Simulation summary

At the transition-state theory on r²SCAN+rVV10 level, the etch step Cl2(g) → Cl (on a further Ge) + Cl (on the site's own Ge and its neighbour Ge), with the surface's Ge-Ge and Ge-Ge parted (the first reaction of Cl2 near the Ge-Ge back bond of (*Ge)(*GeH)2GeCl) on Ge(110) capped by a monolayer of H, one on each topmost Ge (1.36 nm^2 surface supercell) (remark: this method missed its lab check on barriers; another bond may react more easily) shows a common logarithm of the reaction frequency per free site in s⁻¹ at 25 °C, gas supplied at 1 Torr of -3.4, a common logarithm of the reaction frequency per free site in s⁻¹ at 250 °C, gas supplied at 1 Torr of -0.8, a common logarithm of the reaction frequency per free site in s⁻¹ at 600 °C, gas supplied at 1 Torr of 0.8, a log10 of the rate coefficient in s⁻¹ for crossing the activation barrier from the adsorbed state, 25 °C of 2.4, a log10 of the rate coefficient in s⁻¹ for crossing the activation barrier from the adsorbed state, 250 °C of 6.7 and a log10 of the rate coefficient in s⁻¹ for crossing the activation barrier from the adsorbed state, 600 °C of 9.0.

According to transition-state theory on rev-vdW-DF2//r²SCAN+rVV10, the reaction O-H* + WF6 → O-WF5* + HF (first ligand exchange) on hydroxylated α-phase Al2O3(0001) at 5.1 terminal plus 5.1 bridging OH per nm² (slab area 1.37 nm² per cell) (remark: r2SCAN+rVV10 missed its lab check on barriers; a lower path may exist) has a log10 of the number of barrier crossings per second per free site from the gas at 1 Torr and 100 °C of 1.1, a log10 of the number of barrier crossings per second per free site from the gas at 1 Torr and 200 °C of 1.0, a log10 of the number of barrier crossings per second per free site from the gas at 1 Torr and 300 °C of 0.9, a log10 of the number of barrier crossings per second per free site from the gas at 1 Torr and 400 °C of 0.9, a log10(k_f/s⁻¹) at 100 °C starting from the adsorbed pre-reaction complex of 4.0 and a log10(k_f/s⁻¹) at 200 °C starting from the adsorbed pre-reaction complex of 5.9.

According to transition-state theory on HSE06-D3(BJ)//r²SCAN+rVV10 with a ωB97M-V cluster correction, the reaction N-H* + Si2Cl6 → N-Si(SiCl3)Cl2* + HCl (first ligand exchange; SiCl3 = trichlorosilyl) on Si(100)-2×1 saturated with coadsorbed NH2 and H (one pair per dimer, all NH2 on one side of the row) (slab area 1.18 nm² per cell) (remark: r2SCAN+rVV10 missed its lab check on barriers) has a log10 of the number of barrier crossings per second per free site from the gas at 1 Torr and 200 °C of 3.4, a log10 of the number of barrier crossings per second per free site from the gas at 1 Torr and 300 °C of 2.6 and a log10 of the number of barrier crossings per second per free site from the gas at 1 Torr and 400 °C of 2.1.

At the transition-state theory on r²SCAN+rVV10 level, the reaction SiH3Cl(g) → SiH3* + Cl* (dissociative adsorption; SiH3 goes to the Ge atom and Cl to the Sn atom) at the two atoms of one dimer (bare Ge and bare Sn) on H/Ge(001)-(2×1), H-covered everywhere but the reaction site (periodic surface cell, 2.56 nm²) (remark: this method missed its lab check on barriers; a lower path may exist) shows a log10 of the number of barrier crossings per second per free site from the gas at 1 Torr, 300 °C of 0.0, a log10 of the number of barrier crossings per second per free site from the gas at 1 Torr, 400 °C of 0.4, a log10 of the number of barrier crossings per second per free site from the gas at 1 Torr, 500 °C of 0.6, a lg(k/s⁻¹), adsorbed state → TS, at 300 °C of 7.0, a lg(k/s⁻¹), adsorbed state → TS, at 400 °C of 7.8 and a lg(k/s⁻¹), adsorbed state → TS, at 500 °C of 8.4.

According to transition-state theory on HSE06-D3(BJ)//r²SCAN+rVV10 with a CCSD(T) cluster correction, the etch step (*O)2SiF2 + HCl(g) → (*O)SiClF2 + *OH (HCl breaking the Si-O back bond; once the site has reacted with 1 HF) on α-quartz SiO2(10-10) with 7.6 vicinal silanols per nm² (supercell cross-section 1.31 nm²) (remark: r2SCAN+rVV10 missed its lab check on barriers) has a decadic logarithm of the barrier-crossing frequency per vacant site in s⁻¹ from the gas at 1 Torr and 25 °C of -22.3, a decadic logarithm of the barrier-crossing frequency per vacant site in s⁻¹ from the gas at 1 Torr and 250 °C of -11.9, a decadic logarithm of the barrier-crossing frequency per vacant site in s⁻¹ from the gas at 1 Torr and 600 °C of -6.3, a log₁₀[k(25 °C)/s⁻¹] for reaction from the adsorbed complex of -18.0, a log₁₀[k(250 °C)/s⁻¹] for reaction from the adsorbed complex of -5.3 and a log₁₀[k(600 °C)/s⁻¹] for reaction from the adsorbed complex of 1.4.

According to transition-state theory on HSE06-D3(BJ)//r²SCAN+rVV10, the reaction GeH4(g) + NH2* → NH(GeH3)* + H2(g) (exchange with a surface group; the two bonds swap partners) at a surface In atom on InN (10-10) surface, otherwise clean (next to an H-covered N atom, in-plane cell area 1.61 nm²) (remark: not checked against measurements; the surface rearranged as it relaxed) has a log10 of the number of barrier crossings per second per free site from the gas at 1 Torr, 400 °C of 2.0, a log10 of the number of barrier crossings per second per free site from the gas at 1 Torr, 550 °C of 2.2, a log10 of the number of barrier crossings per second per free site from the gas at 1 Torr, 700 °C of 2.3, a log10 of the rate constant in s⁻¹ from an intermediate at 400 °C of 5.1, a log10 of the rate constant in s⁻¹ from an intermediate at 550 °C of 6.5 and a log10 of the rate constant in s⁻¹ from an intermediate at 700 °C of 7.5.

According to transition-state theory on RPBE//r²SCAN+rVV10, the reaction N-SiH2(NEt2)* + NH2 → N-SiH2(NH2)* + NEt2 (ligand's substitution by a radical; following N-H* + SiH2(NEt2)2 → N-SiH2(NEt2)* + HNEt2; the grafted Si is bonded to one NH of the surface) on β-Si3N4(0001) with 6.0 NH2 and 6.0 NH per nm² (1.50 nm² cell) (remark: not checked against measurements) has a log10 of the number of barrier crossings per second per free site from the gas at 1 Torr, 100 °C of -5.5, a log10 of the number of barrier crossings per second per free site from the gas at 1 Torr, 200 °C of -3.9, a log10 of the number of barrier crossings per second per free site from the gas at 1 Torr, 300 °C of -2.9 and a log10 of the number of barrier crossings per second per free site from the gas at 1 Torr, 400 °C of -2.1.

At the transition-state theory on ωB97M-V//r²SCAN+rVV10 level, the ligand transfer F* + SiCl3(CH3) → Cl* + SiFCl2(CH3), which hands Cl to a top Zr atom (originally bonded to 5 F and 3 O) on fluorinated m-ZrO2(-111) with 18.0 F/nm² (1.33 nm^2 surface supercell) (remark: r2SCAN+rVV10 missed its lab check on barriers; a higher saddle may lie on the way; the starting site has a lower form; the surface is metastable, as it has a lower form) shows a common logarithm of the reaction frequency per free site in s⁻¹ at 150 °C, gas supplied at 1 Torr of -2.8, a common logarithm of the reaction frequency per free site in s⁻¹ at 250 °C, gas supplied at 1 Torr of -2.2, a common logarithm of the reaction frequency per free site in s⁻¹ at 350 °C, gas supplied at 1 Torr of -1.8, a log10 of the rate coefficient in s⁻¹ for crossing the activation barrier from the adsorbed state, 150 °C of 2.5, a log10 of the rate coefficient in s⁻¹ for crossing the activation barrier from the adsorbed state, 250 °C of 4.2 and a log10 of the rate coefficient in s⁻¹ for crossing the activation barrier from the adsorbed state, 350 °C of 5.3.

At the transition-state theory on RPBE//r²SCAN+rVV10 level, the ligand transfer F* + HBr → Br* + HF, which hands Br to a top Li atom (originally bonded to 5 F) on (100) surface of LiF (1.18 nm^2 surface supercell) (remark: r2SCAN+rVV10 missed its lab check on barriers; a lower path may exist; the saddle may be that of another motion) shows a common logarithm of the reaction frequency per free site in s⁻¹ at 150 °C, gas supplied at 1 Torr of -5.5, a common logarithm of the reaction frequency per free site in s⁻¹ at 250 °C, gas supplied at 1 Torr of -3.9 and a common logarithm of the reaction frequency per free site in s⁻¹ at 350 °C, gas supplied at 1 Torr of -2.8.

At the transition-state theory on rev-vdW-DF2//r²SCAN+rVV10 level, the ligand transfer F* + SiHCl3 → Cl* + SiHFCl2, which hands Cl to a top La atom (originally bonded to 9 F) on (0001) surface of LaF3 (1.33 nm^2 surface supercell) (remark: r2SCAN+rVV10 missed its lab check on barriers; a higher saddle may lie on the way; other bonds change too) shows a common logarithm of the reaction frequency per free site in s⁻¹ at 150 °C, gas supplied at 1 Torr of 4.1, a common logarithm of the reaction frequency per free site in s⁻¹ at 250 °C, gas supplied at 1 Torr of 3.5, a common logarithm of the reaction frequency per free site in s⁻¹ at 350 °C, gas supplied at 1 Torr of 3.1, a log10 of the rate coefficient in s⁻¹ for crossing the activation barrier from the adsorbed state, 150 °C of 10.7, a log10 of the rate coefficient in s⁻¹ for crossing the activation barrier from the adsorbed state, 250 °C of 11.1 and a log10 of the rate coefficient in s⁻¹ for crossing the activation barrier from the adsorbed state, 350 °C of 11.4.

At the transition-state theory on RPBE//r²SCAN+rVV10 level, the reaction O-H* + SnBr4 → O-SnBr3* + HBr (first ligand exchange) on hydroxylated monoclinic HfO2(-111), with 2.3 terminal OH and 2.3 bridging OH per nm² (1.31 nm² cell) (remark: r2SCAN+rVV10 missed its lab check on barriers; a lower path may exist; this method's largest rise lies between other states) shows a log10 of the number of barrier crossings per second per free site from the gas at 1 Torr and 300 °C of -12.5 and a log10 of the number of barrier crossings per second per free site from the gas at 1 Torr and 400 °C of -10.7.

At the transition-state theory on rev-vdW-DF2//r²SCAN+rVV10 level, the ligand transfer O* + POCl3 → O-POCl2* + Cl*, which hands Cl to a top In atom (originally bonded to 5 O) on bare bixbyite-type In2O3(111) (1.78 nm^2 surface supercell) (remark: not checked against measurements; the ligand ends on another atom) shows a common logarithm of the reaction frequency per free site in s⁻¹ at 350 °C, gas supplied at 1 Torr of 4.2, a log10 of the rate constant of crossing the barrier in s⁻¹ from the start of the path, 150 °C of 8.2, a log10 of the rate constant of crossing the barrier in s⁻¹ from the start of the path, 250 °C of 9.0 and a log10 of the rate constant of crossing the barrier in s⁻¹ from the start of the path, 350 °C of 9.5.

According to transition-state theory on HSE06-D3(BJ)//r²SCAN+rVV10, the reaction H2O(g) → OH* + H* (dissociative adsorption; OH goes to the Ga atom and H to the Sb atom) at two bonded surface atoms (bare Ga and bare Sb) on GaSb(110) clean surface (periodic surface cell, 1.58 nm²) (remark: r2SCAN+rVV10 missed its lab check on barriers) has a log10 of the number of barrier crossings per second per free site from the gas at 1 Torr, 400 °C of -3.0, a log10 of the number of barrier crossings per second per free site from the gas at 1 Torr, 550 °C of -1.9, a log10 of the number of barrier crossings per second per free site from the gas at 1 Torr, 700 °C of -1.1, a lg(k/s⁻¹), adsorbed state → TS, at 400 °C of 1.9, a lg(k/s⁻¹), adsorbed state → TS, at 550 °C of 3.9 and a lg(k/s⁻¹), adsorbed state → TS, at 700 °C of 5.4.

At the transition-state theory on r²SCAN+rVV10 level, the reaction CBr4(g) → CBr3* + Br* (dissociative adsorption; CBr3 goes to the Sb atom and Br to the In atom) at two bonded surface atoms (bare In and bare Sb) on InSb(110) clean surface (periodic surface cell, 1.80 nm²) (remark: this method missed its lab check on barriers; its electronic state is in doubt) shows a log10 of the number of barrier crossings per second per free site from the gas at 1 Torr, 300 °C of 3.8, a log10 of the number of barrier crossings per second per free site from the gas at 1 Torr, 400 °C of 3.6, a log10 of the number of barrier crossings per second per free site from the gas at 1 Torr, 500 °C of 3.5, a log10 of the rate constant in s⁻¹ from an intermediate at 300 °C of 7.4, a log10 of the rate constant in s⁻¹ from an intermediate at 400 °C of 8.1 and a log10 of the rate constant in s⁻¹ from an intermediate at 500 °C of 8.7.

According to transition-state theory on ωB97M-V//r²SCAN+rVV10, the reaction AlCH3(g) + H* → AlH(CH3)* (insertion in a surface bond) at a surface N atom on H-covered GaN(000-1) (H on three top atoms in four, 1.05 nm² cell) (remark: not checked against measurements) has a log10 of the number of barrier crossings per second per free site from the gas at 1 Torr, 900 °C of 4.6, a log10 of the number of barrier crossings per second per free site from the gas at 1 Torr, 1100 °C of 4.4, a lg(k/s⁻¹), adsorbed state → TS, at 700 °C of 8.1, a lg(k/s⁻¹), adsorbed state → TS, at 900 °C of 9.0 and a lg(k/s⁻¹), adsorbed state → TS, at 1100 °C of 9.7.

At the transition-state theory on r²SCAN+rVV10 level, the etch step (*Ge)2(*SiH)Ge• + SF4(g) → (*Ge)2(*SiH)GeF + SF3(g) (the dangling bond taking F from SF4) on (100) surface of Si0.5Ge0.5 in the 2×1 reconstruction with one H at each end of every dimer (supercell cross-section 1.22 nm²) (remark: this method missed its lab check on barriers; one random arrangement of the alloy; semilocal DFT tends to lower or remove radicals' barriers) shows a decadic logarithm of the barrier-crossing frequency per vacant site in s⁻¹ from the gas at 1 Torr and 25 °C of 1.8, a decadic logarithm of the barrier-crossing frequency per vacant site in s⁻¹ from the gas at 1 Torr and 250 °C of 1.8, a decadic logarithm of the barrier-crossing frequency per vacant site in s⁻¹ from the gas at 1 Torr and 600 °C of 2.0, a log₁₀[k(25 °C)/s⁻¹] for reaction from the adsorbed complex of 5.0, a log₁₀[k(250 °C)/s⁻¹] for reaction from the adsorbed complex of 8.4 and a log₁₀[k(600 °C)/s⁻¹] for reaction from the adsorbed complex of 10.3.